First-principles data

α-cristobalite SiO2(101) terminated by 4.9 non-geminal single silanol groups per nm², reaction O-Mn(iPr-amd)* + N2H4 → O-Mn(NHNH2)* + HiPr-amd (co-reactant's ligand exchange; following O-H* + Mn(iPr-amd)2 → O-Mn(iPr-amd)* + HiPr-amd; the grafted Mn is bonded to one O and one OH of the surface; iPr-amd = N,N'-diisopropylacetamidinato), in-plane supercell area 1.63 nm² by r2SCAN+rVV10 -> transition-state Bader charge of the reacting Mn atom 1.45 e, transition-state Bader charge of the reacting H atom 0.51 e
H:Si(100)-2×1 with both atoms of every dimer singly terminated, reaction Si-H* + SiH2(NMe2)2 → Si-SiH2(NMe2)* + HNMe2 (ligand exchange on a hydrogen-ended surface), A_cell = 1.18 nm² by rev-vdW-DF2//r2SCAN+rVV10 (remark: not checked against measurements; includes a rearrangement after desorption; the by-product is still bonded) -> ΔE_des (gaseous product) -0.15 eV
Al0.75Sc0.25N in the zinc blende structure with As on 4.17% of anion sites, fully relaxed Al36Sc12N46As2 supercell, one special quasi-random structure by PBEsol (remark: not checked against measurements) -> lattice constant a 4.543 Å
silicon vacancy close to the interface between an Al2O3 overlayer and 4H-SiC(0001), site bound to 4 C in 4H-SiC, 1.4 Å from interface 2, where its (000-1) carbon face meets Al2O3 by HSE06 (remark: one site in one model; shallow levels aren't counted; the defect moves or rebonds away from this site; includes a wider rearrangement of the stack) -> stable charge state at the VBM of 4H-SiC 2 e, stable charge state at the CBM of 4H-SiC 0.00 e
germanium (100)-(2×1) surface with one OH group and one hydrogen atom per dimer and the groups lined up on one side of the row, band of the bend of OH bonded to Ge (the higher in wavenumber of 2 such; one mode per cell) at the reacting site after the step O-H* + Hf(NEtMe)4 → O-Hf(NEtMe)3* + HNEtMe, 1.3 nm² per periodic cell by r2SCAN+rVV10 (remark: not checked against measurements; the product may have lower forms) -> IIR per cell (E ⊥ surface) 9.7 km/mol
SiO2 on 4H-SiC(1-100), Si atom (bonded to 4 C at 1.86 to 1.89 Å; 2.6 Å from the defect's centre; 4.7 Å into the 4H-SiC from the interface) at interstitial H (charge +1; 2.9 Å into the 4H-SiC from the interface) in a stack by HSE06 ΔSCF (remark: atoms' shifts narrowly missed their lab check; one small model of the interface; the frozen core made Si's shifts 12% too large in test molecules) -> Si 2p chemical shift relative to the same atom in the absence of the defect 0.46 eV
(-111)-oriented monoclinic ZrO2 after surface hydroxylation (4.5 × 10¹⁴ OH/cm² in bridging sites), N atom (bonded to 3 C, and to Zr of the surface) of intact adsorbed NEt3, surface concentration Γ = 0.75 nm⁻² by HSE06 ΔSCF on r2SCAN+rVV10 geometries (remark: not checked against measurements) -> core-level N 1s binding-energy shift (relative to N bonded to 3 C in gaseous NEt3) -0.15 eV
amorphous Ga-Zn oxide (Ga:Zn = 1:2), Ga atom (bonded to 4 O at 1.80 to 1.88 Å) (the lower in coupling of 2 such), defect-free, quenched sample 3 by r²SCAN (remark: such values missed their lab check; a learned potential made the glass) -> C_Q(⁷¹Ga) -12.6 MHz, asymmetry parameter of the nuclear quadrupole interaction 0.63
Mg at the coincidence interface of Cu(111) with Ta-terminated rock-salt TaN(111), one solute atom per 0.72 nm², matched at 13:9 surface cells, rotated by 13.9°, TaN strained by -2.3% and -2.3% by r²SCAN (remark: not checked against measurements; an idealized interface, with no sites tried inside the TaN; the partner has distorted) -> segregation energy at the most stable site, relative to a substitutional site in bulk Cu (negative = favorable segregation) -0.13 eV
an N dangling bond (backed by two Si and one Ga) with added H near the interface of Si3N4 on the polar faces of Al0.25Ga0.75N, 1.4 Å into the amorphous Si3N4 from interface 1, the metal face, (0001), of Al0.25Ga0.75N against Si3N4 by r²SCAN (remark: one site in one model; the carrier is trapped on other atoms nearby; a lower structure may be missing; not checked against measurements) -> energy gain on capture of a free H atom (positive if bound) without change of the charge state 0 4.00 eV
rutile GeO2 (P42/mnm) with a 6.25% Nb fraction on the Ge sublattice (2.2×10²¹ cm⁻³), neutral dopants on a regular lattice, r2SCAN cell of the dopant-free crystal, SOC off by HSE06 on r2SCAN geometries (remark: not checked against measurements) -> conduction-band velocity normalised to the undoped value, after correction for supercell folding, at the energy to which one electron per dopant would fill the band 0.93, retained spectral weight (unfolded conduction band, at the level for 1 electron/dopant) 80 %, Nb character of the conduction band at the Fermi level corresponding to one electron per dopant 6.6 %, conduction-band character from the original atom on the dopant site before substitution, at the one-electron-per-dopant Fermi level 3.4 %
reaction TiCpCl* → Ti(Cp)* + Cl* on Si/Ti-terminated C54-TiSi2(131) (axes a < b < c) by RPBE//rev-vdW-DF2 -> forward activation barrier from the adsorbed reactant 0.99 eV
the aqueous cleavage of the Si-C bond of Si(OH)3-CH2SiH3 (a cluster model of SiC or SiCO) by water, 6 further explicit waters, in pure water, associative path by PBE0-D3(BJ)/SMD//B3LYP-D4 (remark: this method missed its lab check) -> effective activation Gibbs energy at 25 °C (maximum rise above the lowest preceding minimum, reactants included) 166.2 kJ/mol, log10 of the Eyring rate constant per bond (s⁻¹) in pure water at 25 °C -16.3
amorphous InGaZnO4 (a-InGaZnO4), O atom (bonded to 2 In and 1 Ga; 3.75 Å from the defect) at an O vacancy holding one H (charge -1; as H on metal; the missing O was bonded to 3 In; nearest metals In at 1.7 Å, In at 1.8 Å, In at 2.2 Å, Zn at 3.1 Å and In at 3.2 Å) by LAK on r2SCAN geometries (remark: such values missed their lab check; a learned potential made the glass; it may ionize in a larger cell; metals trap two of the electrons, and in HSE06 such forms are almost never as stable as charge +1) -> electric quadrupole coupling constant C_Q of the O-17 nucleus 5.51 MHz
bilayer of SnSSe (Se-Sn-S from the bottom) on SnSSe (S-Sn-Se from the bottom) sliding from AbC AcB to AbC BaC stacking, site letters run upward through the stack, cations lowercase and anions uppercase by r2SCAN+rVV10 (remark: not checked against measurements) -> lateral sliding barrier divided by the in-plane cell area 1.395 meV Å⁻², peak interlayer shear stress τ_max 329 MPa, second-order 2D elastic constant C11 of a single sheet 76.1 N/m, second-order 2D elastic constant C12 of a single sheet 18.9 N/m
monoclinic HfO2, Zr_Hf-La_Hf, charge -1, atom: Zr with 7 O at 1.97 to 2.26 Å, part of the defect by PBEsol ΔSCF on r2SCAN geometries (remark: such values missed their lab check, which had only other elements) -> Zr 3d BE shift referenced to the zirconium-on-hafnium defect with charge 0 -0.34 eV
wurtzite ZnO, point defect Os_Zn, charge +3, spin 1/2, about Cs symmetry, nucleus: O with 3 Zn at 1.97 to 2.00 Å and 1 Os at 2.07 Å, 2.07 Å from the atom with the most spin by PBEsol on HSE06 geometries -> isotropic hyperfine parameter a for ¹⁷O 1.63 MHz, anisotropic ¹⁷O hyperfine coupling constant b (A∥ = a + 2b) -2.27 MHz, ¹⁷O CQ -1.91 MHz, site spin magnetisation (Voronoi-cell integration) 0.017 electrons
alpha-Al2O3 (space group #167), Ge_Al-Cl_O, charge +1, spin 1/2, about C1 symmetry, nucleus: Al with 5 O at 1.77 to 2.02 Å and 1 Cl at 2.12 Å, 4.07 Å from the atom with the most spin by PBEsol on HSE06 geometries (remark: this charge is never the stable one; the isotropic part lacks core polarization) -> ²⁷Al Fermi contact coupling A_iso 6.23 MHz, ²⁷Al dipolar hyperfine coupling b (A∥ = a_iso + 2b) 0.56 MHz
rhombohedral BaTiO3, point defect N_O, under the most favourable growth conditions for the dopant, Δμ_N = -1.03 eV and Δμ_O = -4.12 eV relative to the elemental phases by r2SCAN with HSE06 band edges (remark: an unsure finite-size correction; not checked against measurements) -> formation energy in the +5 charge state with the Fermi level at the valence band maximum -3.93 eV
clean rutile-TiO2(110) slab, C atom (in C5HF6O2; bonded to O and 2 C; one of 2 alike) of reacted hexafluoroacetylacetone (enol) (split into C5HF6O2 (on Ti) and H (on O)), surface concentration Γ = 0.87 nm⁻² by PBEsol ΔSCF on r2SCAN+rVV10 geometries (remark: not checked against measurements; other products may be lower) -> core-level C 1s binding-energy shift (relative to C bonded to O and 2 C in gaseous Hhfac, a mean over 2 such atoms) -1.27 eV
Zr diffusion in bulk fcc Cu by r²SCAN (remark: this method missed its lab check) -> E(substitutional Zr) − E(most stable Zr state there) 0.00 eV, energy of substitutional Zr paired with an Cu-site vacancy, relative to the lowest-energy Zr state there 0.86 eV
amorphous oxide of In and Ga in the atomic ratio 2:1, In atom (bonded to 6 O at 2.07 to 2.55 Å), defect-free, melt-quenched sample 7 by HSE06 on r2SCAN geometries (remark: such values missed their lab check, which had only other elements; a learned potential made the glass) -> ¹¹⁵In quadrupolar coupling constant C_Q -296 MHz
the reaction CH3OH* → CH2OH* + H* on Ir(211) precovered with 1.6 (Cp) per nm², 1.82 nm² cell by rev-vdW-DF2 (remark: not checked against measurements) -> ΔE_rxn (species adsorbed separately) -0.74 eV
transition state in the aqueous oxidation of the Si-H bond of SiH(OH)2-H by H2O2, 3 further explicit waters, etchant at 1 mol/L, one-step oxidation; at this point: Si-O forms, H-O forms, Si-H breaks and O-O breaks by ωB97M-V/SMD//B3LYP-D4 -> Wiberg bond index of the Si–H bond to the leaving group 0.68, IAO atomic charge at the Si centre 1.39 e, IAO charge on the leaving H -0.21 e, Wiberg bond index of the forming Si–O bond 0.41
hafnium zirconium oxide (HfZrO4) (space group #7), point defect W_Hf, polar orthorhombic phase, Hf and Zr in alternate (001) planes, charge -1, spin 3/2, about C1 symmetry, nucleus: O with 1 Zr at 2.11 Å, 1 Hf at 2.12 Å and 1 W at 2.13 Å, 2.13 Å from the atom with the most spin by PBEsol on HSE06 geometries -> isotropic hyperfine parameter a for ¹⁷O 1.40 MHz, anisotropic ¹⁷O hyperfine coupling constant b (A∥ = a + 2b) 1.42 MHz, site spin magnetisation (Voronoi-cell integration) 0.093 electrons
hexagonal titanium aluminum nitride (Ti2AlN) (space group #194), bismuth diffusion via vacancies, occupying the Al lattice site, associated with a missing Al atom by optB86b-vdW on r2SCAN geometries (remark: not checked against measurements) -> solute–vacancy binding enthalpy at 0 K (positive when the pair is bound) 0.47 eV
3C-SiC (space group #216), point defect Sc_Si, spin state with total moment 1 μB for defect charge 0 and 0 μB for defect charge -1 by DD-r2SCAN + one-dimensional multiphonon theory with HSE06 coupling (remark: from an extrapolated curve; near or past the s-wave limit, so it only shows fast capture; such values missed their lab check badly, and real capture can be far faster) -> hole trapping cross-section at 300 K, direct multiphonon mechanism, trap charge -1 before capture 5.1e-14 cm²
an O vacancy with 2 La in place of 2 Hf beside it near the interface of amorphous HfO2 on amorphous SiO2, 1.2 Å into the amorphous HfO2 from interface 1 by HISS (remark: one site in one model; the glass itself may hold the carrier; the same calculation in HSE06 missed its lab check) -> E(-1/-2) − EV, with EV of amorphous HfO2 6.20 eV
hexagonal Ti (space group #194), substitutional In on the Ti site at the maximum of the generalized stacking fault energy (GSFE) curve for 1/3[-12-10] slip on the (10-10) plane by RPBE on r2SCAN geometries (remark: not checked against measurements) -> segregation energy at the site closest to the fault plane (negative = bound) -0.123 eV, E_seg at the most stable site near the fault, negative for binding -0.203 eV
wurtzite AlN (space group #186), point defect Cr_Al, neutral defect with 3 unpaired electrons by r2SCAN + T-matrix (remark: not checked against measurements; leaves out scattering by the defect's spin or reorientation) -> lowest-lying phonon scattering resonance frequency, phase-shift derived, sharp or broad 4.6 THz
amorphous In-Ga-Zn oxide (In:Ga:Zn = 3:2:1), O atom (neighbours Zn at 2.05 Å (which has 5 O), Ga at 2.09 Å (5 O), In at 2.23 Å (6 O), In at 2.26 Å (6 O)), defect-free, quenched sample 1, 1 eV broadening, energy scale calibrated to ZnO's measured peak by LAK with a full core hole on r2SCAN geometries (remark: such values missed their lab check; a learned potential made the glass) -> E_onset (O K-edge, σ = 0.25 Mb) 531.53 eV, center of mass of the O K-edge XAS spectrum between 528 and 548 eV 538.38 eV, O K-edge XAS peak position (1st of 3 peaks) 534.0 eV, O K-edge XAS peak position (peak 2 of 3) 538.1 eV, E_peak (O K-edge absorption, peak 3 of 3) 545.2 eV
the gas-phase protolysis WHCp2I + HI → WCp2I2 + H2 by transition-state theory with Eckart tunneling on r2SCAN-D4//ωB97X-D3(BJ) (remark: the same calculation in ωB97M-V missed its lab check on rates) -> log₁₀ of the rate coefficient in cm³ molecule⁻¹ s⁻¹ at 100 °C in the high-pressure limit -28.7, log₁₀ of the rate coefficient in cm³ molecule⁻¹ s⁻¹ at 200 °C in the high-pressure limit -25.3, log₁₀ of the rate coefficient in cm³ molecule⁻¹ s⁻¹ at 300 °C in the high-pressure limit -23.1, log₁₀ of the rate coefficient in cm³ molecule⁻¹ s⁻¹ at 400 °C in the high-pressure limit -21.5